{"compound": "interstitial C at the Σ75 (3 4̄ 0)/(2 1̄1 10) 52.2° asymmetric grain boundary in CsCl-type RuAl", "system": "site no. 16 of 125 in order of increasing energy from a machine-learning potential, 0.75 solutes per nm²", "method": "GGA-PBEsol", "remark": "not checked against measurements", "segregation energy from its most stable site in bulk RuAl (negative if bound) [eV]": -0.48}